Simulation summary

| formula | system | method | remark | result |
|---|---|---|---|---|
| amorphous In-Zn oxide (In:Zn = 1:3) | Zn atom (bonded to 4 O at 1.97 to 2.00 Å), defect-free, quenched sample 6 | r²SCAN with semicore states | such values missed their lab check; a learned potential made the glass | ⁶⁷Zn C_Q 14.7 MHz |
| amorphous 1:3:2 indium-gallium-zinc oxide | Zn atom (bonded to 4 O at 1.92 to 2.15 Å), pristine, quenched model 6 | r²SCAN with semicore states | such values missed their lab check; a learned potential made the glass; the sign means little, as η is near 1 | ⁶⁷Zn C_Q 24.9 MHz |
| amorphous In-Ga-Zn oxide (In:Ga:Zn = 2:1:2) | Zn atom (bonded to 4 O at 1.93 to 2.04 Å), defect-free, quenched sample 6 | r²SCAN with semicore states | such values missed their lab check; a learned potential made the glass | ⁶⁷Zn C_Q 21.5 MHz |
| amorphous Ga-Zn oxide (Ga:Zn = 1:5) | Zn atom (bonded to 4 O at 1.94 to 2.05 Å) (the higher in coupling of 2 such), defect-free, quenched sample 6 | LAK on r²SCAN geometries | such values missed their lab check; a learned potential made the glass; the sign means little, as η is near 1 | ⁶⁷Zn C_Q 21.9 MHz |
| amorphous In-Zn oxide (In:Zn = 1:2) | Zn atom (bonded to 5 O at 1.99 to 2.18 Å), defect-free, quenched sample 5 | LAK on r²SCAN geometries | such values missed their lab check; a learned potential made the glass | ⁶⁷Zn C_Q 14.7 MHz |
| amorphous 1:2:1 indium-gallium-zinc oxide | Zn atom (bonded to 4 O; 3.02 Å from the defect) at an O vacancy (charge +2; the missing O was bonded to 1 In and 2 Ga; nearest metals In at 2.4 Å, Ga at 2.4 Å, Zn at 2.7 Å, Zn at 2.8 Å and Zn at 3.0 Å) | r²SCAN | such values missed their lab check; a learned potential made the glass | ⁶⁷Zn C_Q 19.0 MHz; asymmetry η$_Q$ of the quadrupole coupling tensor 0.86 |
| amorphous Ga-Zn oxide (Ga:Zn = 5:1) | Zn atom (with a share of the trapped electrons; neighbours O at 2.02, 2.02 and 2.03 Å; nearest metal Ga at 2.43 Å; 2.66 Å from the defect) at interstitial H (charge -1; as a hydroxyl; nearest metals Ga at 2.3 Å, Ga at 2.4 Å, Ga at 2.6 Å, Zn at 2.7 Å and Ga at 3.1 Å) | r²SCAN | such values missed their lab check; a learned potential made the glass; metals trap two of the electrons | ⁶⁷Zn C_Q -20.8 MHz; asymmetry η$_Q$ of the quadrupole coupling tensor 0.20 |
| amorphous In-Zn oxide (In:Zn = 2:1) | Zn atom (bonded to 4 O; 3.93 Å from the defect) at an O vacancy with one H 2.5 Å away (charge -1; as H on metal; the missing O was bonded to 4 In; the metals nearest to the vacant site are In at 1.6 Å, In at 1.9 Å, In at 2.4 Å, In at 2.6 Å and Zn at 3.6 Å) | r²SCAN | such values missed their lab check; a learned potential made the glass; it may ionize in a larger cell; metals trap two of the electrons, and in HSE06 such forms are almost never as stable as charge +1 | ⁶⁷Zn C_Q -13.5 MHz; asymmetry η$_Q$ of the quadrupole coupling tensor 0.78 |